First-principles data

- diamond (C), Feᵢ center, charge state +2: r2SCAN on-site spring constant k_min of iron in the most compliant direction 52.0 eV/Å², middle eigenvalue of the on-site force-constant matrix of Fe 52.8 eV/Å², on-site force constant of Fe along the stiffest direction 52.8 eV/Å²